Simulation summary

Compound	Symmetry	System	experiment	Method	Remark	Result
Hf2Mn3Al	R-3m	-	-	r2SCAN	-	total magnetic moment per atom 0.00 μ_B/atom
Zr3O	No. 191	-	-	PBEsol	-	E_form -1.41 eV/atom
ThMn2GaGe	I4mm	-	-	r2SCAN	-	total magnetic moment per atom 0.00 μ_B/atom
Sn2VO4F	No. 14	-	-	r2SCAN+rVV10	-	cell volume per atom 13.3 Å^3/atom
AuCrSnTe5	No. 6	-	-	r2SCAN+rVV10	-	ρ_calc 7.21 g/cm³; formation energy with respect to competing phases 19 meV per atom; cohesive energy (E_coh) 3.18 eV/atom; DOS at EF 0.16 per eV per atom
SrAu2S2	No. 141	(105) surface	-	r2SCAN	perhaps lowered by a distortion	γ_surf 0.54 J/m2
Ru7B3	P63mc	-	-	PBEsol with the coupling to phonons	-	Sommerfeld coefficient 49.86 mJ/(mol K²)
Ba2YGaTe5	No. 36	-	-	the Wannier-Mott model (on r2SCAN's masses and permittivity)	by the Wannier-Mott model	calculated exciton binding energy included in the optical gap 0.04 eV
CoTe	P4/nmm	-	CoTe (NiAs type, P63/mmc): formation enthalpy -37.6 kJ/mol, or -0.195 eV/atom (298 K)	r2SCAN+rVV10	-	E_form 0.01 eV/atom
CrIrO5	No. 5	-	-	r2SCAN	-	cell volume per atom 10.1 Å^3/atom
Y2TiSe5	No. 62	ISPIN = 1	-	r2SCAN+rVV10	-	cell volume per atom 22.1 Å^3/atom
Th4Zr3MoSb4	C2/m	-	-	r2SCAN	-	E_form -0.69 eV/atom
Ba2Zn11Mn2As2Te6Se6	No. 115	-	-	r2SCAN+rVV10	-	total magnetic moment per atom 0.00 μ_B/atom
lithium metaborate	No. 33	-	-	r2SCAN	-	total magnetic moment per atom 0.00 μ_B/atom
MgGaAlSnAs4	I-4	-	-	r2SCAN+rVV10	-	E_form -0.45 eV/atom
LiSc2CuGaH	No. 129	-	-	r2SCAN	-	shear modulus μ 37 GPa; Young's modulus of elasticity 94 GPa